Calculated properties

With GW (G₀W₀@r2SCAN), we obtain for diamond cubic Si (Fd-3m) a computed maximum bandgap in the neighbourhood of the Fermi energy of 1.137 eV and a computed occupied-unoccupied gap of 1.137 eV. Experimentally, it has a band gap of 1.11 eV (cubic).
With HISS, we obtain for Ta2VCr (P4/mmm) an electronic density of states near the Fermi level (within about 0.4 eV) of 0.876 states/eV per atom.
With TASK, we obtain for the (100) surface of CaMgSi2P4 (I-4) (15.8 Å film) an electron affinity of 4.3 eV.
With hybrid DFT (HSE06), we obtain for the (110) surface plane of Pb4SSe2Te (P4/mmm) (9.2 Å thick) a surface energy per unit area of 0.2 J m⁻².